K3GdP2O8 (P2_1/m) | r2SCAN meta-GGA | average on-site force constant of K 50 N/m | average on-site force constant of Gd 210 N/m | average on-site force constant of P 1009 N/m | average on-site force constant of O 313 N/m
MoSnCa2O6 (P2_1/c) | r2SCAN meta-GGA | average on-site force constant of Ca 123 N/m | average on-site force constant of Sn 411 N/m | average on-site force constant of Mo 427 N/m | average on-site force constant of O 183 N/m
ordered SiSe0.5S1.5 (Cm) | r2SCAN+rVV10 | average on-site force constant of Si 306 N/m | average on-site force constant of Se 159 N/m | average on-site force constant of S 181 N/m
Ga2SrTe4 (Cccm) | r2SCAN+rVV10 | average on-site force constant of Sr 47 N/m | average on-site force constant of Ga 125 N/m | average on-site force constant of Te 95 N/m